formula & space group & functional & mean atomic volume [A^3/atom] \\
\hline
N$_3$TaZn$_2$ & No. 36 & r²SCAN & 12.6 \\